Calculated properties

When the transition state for diffusion of H into the stepped Mo(321) surface (1.8 H/nm², most stable surface site ↔ most stable subsurface site within the top 2.15 Å) is calculated with rev-vdW-DF2, the perpendicular height of hydrogen measured from the outermost atoms of the clean surface is -2.16 Å, the shortest H–Mo distance is 1.79 Å and the net charge on hydrogen (Bader partitioning) is -0.46 e.

When H at a subsurface interstitial site of Si-terminated NiSi2(111) (2.0 H nm⁻², minimum-energy site for 2.58 Å ≤ depth ≤ 5.16 Å) is calculated with rev-vdW-DF2, the perpendicular height of hydrogen measured from the outermost atoms of the clean surface is -5.12 Å, the shortest H–Si distance is 1.76 Å and the net charge on hydrogen (Bader partitioning) is -0.50 e.